Calculated properties

compound & space group & system & measured & theory & remark & result \\
\hline
CsFeS2O8 & P-3 & - & - & optPBE-vdW & not the ground state & calculated largest gap near EF 1.046 eV; calculated energy of the lowest unoccupied state relative to the highest occupied state 1.046 eV \\
Ni₅Mg & - & film, in (010) orientation,, ~11 Å thick & - & HSE06 & - & magnetic moment per atom 0.59 μB/atom \\
AgPt₈ & P3̄1m, #162 & - & - & PBEsol & - & heat of formation 0.02 eV atom⁻¹ \\
Al₄CuNi₂(112̄0) surface & R3̄m, #166 & 8.1 Å thick layer & - & r2SCAN & - & vacuum work function 4.65 eV \\
cubic perovskite BaNbO3 & Pm-3m & - & - & optB86b-vdW & - & density of states within about 0.4 eV of the Fermi energy 0.254 states/eV per atom \\
Zr₃Mg & R3̄m, #166 & - & - & PBEsol & - & density of states within about 0.2 eV of the Fermi energy 1.148 states/eV per atom; average band velocity magnitude at EF 3.662 10⁵ m/s; isotropic shear modulus μ (Hill approximation) 29.36 GPa; isotropic Young's modulus in the Voigt–Reuss–Hill (VRH) scheme 78.21 GPa; elastic stiffness coefficient c11 129.8 GPa; elastic stiffness coefficient c12 56.78 GPa \\
Ta₃Hf₂Si₄ & P2₁/c, #14 & - & - & HSE06 & - & density of states within about 0.4 eV of the Fermi energy 0.275 states/eV per atom \\
Ca₂NCl & P6₃/mmc, #194 & neutral missing Cl atom, 32-atom cell, μi = μi(pure element) & - & MS1 & doubtful: it includes the strain energy of another functional's geometry & defect formation energy 4.51 eV \\
FeK₂GeTe₄ & I4̄2m, #121 & neutral missing Fe atom, supercell size: 32 atoms & - & r2SCAN & - & net spin magnetic moment per cell 14 μ_B; largest local magnetic moment (spin contribution) 3.695 μ_B \\
C14 Laves phase Mg₂Ba & - & - & formation enthalpy -6.4 kJ/mol (Laves phase) & HSE06 & doubtful: it includes the strain energy of another functional's geometry & heat of formation -0.10 eV atom⁻¹ \\
AlInSc₂N₄(110) surface & P4mm, #99 & 11.1 Å thick layer & - & MS-PBEl & - & E_vac − E_VBM 3.76 eV \\
Pd₃NiPtZr & R3m, #160 & - & - & PBEsol & - & mean atomic volume 15.0 Å³/atom \\
CsCl-type CoSi & Pm-3m & Zn substituting for Co, 1 in 16 & - & r2SCAN & - & density of states within about 0.4 eV of the Fermi energy 0.537 states/eV per atom; degree of spin polarisation around EF -58.90 %; net spin magnetic moment per cell 12.15 μ_B; largest local magnetic moment (spin contribution) 0.924 μ_B \\
Al₃Cu₄ & R3, #146 & - & - & HSE06 & - & elastic stiffness coefficient c33 233.9 GPa; elastic stiffness coefficient c44 46.62 GPa; ω_max(Γ) of the simulation cell 349.0 cm-1; ν (Hill average) 0.302; longitudinal wave speed cL in a polycrystal 5.549 km s⁻¹; polycrystalline transverse sound velocity 2.955 km s⁻¹ \\
NiRuHfSc & F4̄3m, #216 & - & - & r2SCAN & - & lattice parameter along the a axis 6.374 Å \\
Heusler SnPd₂Mn & - & Ge on the Sn site, 1 out of 8 & - & optPBE-vdW & - & density of states within about 0.4 eV of the Fermi energy 0.503 states/eV per atom; degree of spin polarisation around EF -22.49 %; net spin magnetic moment per cell 32.73 μ_B; largest local magnetic moment (spin contribution) 3.884 μ_B \\
Al₂Pt₂CoTi & Pm, #6 & - & - & HSEsol & - & density of states within about 0.4 eV of the Fermi energy 0.482 states/eV per atom \\
AlPd₂ScSr(100) surface & I4̄m2, #119 & 6.4 Å thick layer & - & HSE12s+SOC & - & vacuum work function 3.52 eV \\
AlCdAsSe & R3m, #160 & - & - & HSE12 & - & calculated E_gap 2.30 eV \\
Hf₂MgC & P6₃/mmc, #194 & - & - & LAK & - & density of states within about 0.4 eV of the Fermi energy 0.533 states/eV per atom \\
Zr5Sb3P & P63/mcm & neutral Sb-on-Zr antisite (17-fold site), 36-atom cell & - & r2SCAN & - & density of states within about 0.4 eV of the Fermi energy 0.527 states/eV per atom \\
Ga₃In₃Pt₂Zr₈ & I4/mmm, #139 & - & - & r2SCAN & - & density ρ 8.769 g cm⁻³; lattice parameter along the a axis 4.365 Å; lattice parameter c 33.26 Å; average distance between In and its 12 nearest neighbours 3.066 Å; average distance between Ga and its 12 nearest neighbours 3.066 Å \\
WP₂ & Cmc2₁, #36 & Au on the W site, 12.5% Au substitution & - & r2SCAN & - & lattice parameter along the a axis 3.199 Å; unit-cell parameter b 11.32 Å; lattice parameter c 5.034 Å; doped-site bond distance d_avg, averaged over the 7 nearest neighbours 2.626 Å; change in cell volume per atom 2.708 % \\
CrLiSe₂(112̄0) surface & R3̄m, #166 & 3.7 Å thick layer & - & r2SCAN & - & γ_surf 0.64 J/m^2 \\
Cu₃Ni₂Pt & Pm, #6 & - & - & MS0 & - & calculated E_gap 0.00 eV \\
In6GaP5As2 & Cm & neutral In vacancy (site 3 of 6), 42-atom cell & - & HSE06 & - & calculated energy of the lowest unoccupied state relative to the highest occupied state 0.000 eV \\
CsO₃Br & R3m, #160 & Cl on the Br site, 1 out of 9 & - & DD-r2SCANH & - & calculated largest gap near EF 8.296 eV; calculated energy of the lowest unoccupied state relative to the highest occupied state 8.296 eV \\
PdMnS₂(101̄0) surface & R3̄m, #166 & 3.6 Å thick layer & - & HSE06 & - & calculated E_gap 0.00 eV \\
monoclinic MnGeO₃(001) surface & - & 5.2 Å thick layer & - & r2SCAN & not the ground state & E_vac − E_CBM 3.60 eV \\
Al₂TiBr₈ & C2/c, #15 & Hg on the Al site, 1 out of 8 & - & rVV10 & - & calculated largest gap near EF 1.555 eV; calculated energy of the lowest unoccupied state relative to the highest occupied state 0.026 eV \\
ZnPbTe₂ & P3m1, #156 & atomically thin sheet, layer count 2 & - & HISS+SOC & doubtful & E_vac − E_VBM 5.52 eV \\
2Ha-TaSe₂ & - & Te on the Ta site, 1 out of 8 & - & rVV10 & doubtful: the cells may differ in a second way, such as a distortion that only some of them made, so their differences needn't come from the stated change & density of states within about 0.4 eV of the Fermi energy 0.577 states/eV per atom \\